compound  case  theory  remark  result
a-InGaZnO₄ (cooling rate 270 K/ps)  In atom (with a share of the trapped electrons; neighbours O at 2.05, 2.19, 2.25 and 2.27 Å; nearest metal Zn at 2.93 Å; 1.76 Å from the defect) at an O vacancy (charge 0; the missing O was bonded to 2 In and 1 Zn; nearest metals Zn at 1.7 Å, In at 1.8 Å, In at 2.3 Å, Ga at 3.2 Å and Ga at 3.2 Å)  LAK on r²SCAN geometries  such values missed their lab check, which had only other elements; a learned potential made the glass  quadrupole coupling C_Q of ¹¹⁵In -281 MHz; field-gradient asymmetry η 0.66
uncovered (111) face of CoSi₂ with a terminal silicon–cobalt–silicon trilayer  C atom (bonded to 2 F and C, and to Si of the surface; one of 2 alike) of intact adsorbed hexafluorobutadiene, coverage 0.91 per nm²  RPBE ΔSCF on r²SCAN+rVV10 geometries  not checked against measurements; at best metastable, as a reacted form is lower  core-level C 1s binding-energy shift (relative to C bonded to 2 F and C in gaseous C4F6, after adding the adsorbate-free surface's work function) -2.77 eV
F on O's site in amorphous Ga-Zn oxide (Ga:Zn = 1:2)  at an O site originally bonded to Ga at 1.92 Å, Zn at 1.96 Å, Zn at 1.99 Å, Zn at 2.09 Å, Fermi level at the conduction band minimum, against ½F2 and ½O2  HSE06  a learned potential made the glass; not checked against measurements; one site in one model; includes a lasting rearrangement of the glass  formation energy (charge +1) -0.65 eV
non-crystalline SiO₂ with 4.1 surface OH groups per square nanometer  reaction O-H* + RuCp2 → O-Ru(C5H5)* + CpH (RuCp2 = bis(cyclopentadienyl)ruthenium) at a full inhibitor layer of bis(dimethylamino)dimethylsilane (bound by SiMe2(NMe2)2 + H* → SiC4H12N* + C2H7N; 2.1 per nm²), 1.45 nm² cell, gas at 10 Pa  transition-state theory on r²SCAN+rVV10  not checked against measurements; one patch of a glass that a learned potential made; the separated products may be too high; the slab has a lower form; with estimated vibrations  Arrhenius activation energy of desorption of the gaseous product (250 °C) 1.11 eV; log10 of the prefactor of desorption of the gaseous product in s⁻¹ (250 °C) 18.0; log10 of the rate constant of desorption of the gaseous product in s⁻¹ (250 °C) 7.3